Simulation summary

crystal, system, functional, remark, transition level above valence band of 4H-SiC (0/-1) [eV], transition level above valence band of 4H-SiC (-1/-2) [eV]
Si on C's site near the interface of nitrided SiO2 on the polar faces of 4H-SiC, "3.1 Å into the 4H-SiC from interface 2, the C face, (000-1), of 4H-SiC against nitrided SiO2, at a site bonded to 4 Si", TASK, one site in one model; a metastable level in HSE06; the same calculation in HSE06 missed its lab check, 1.88, 2.16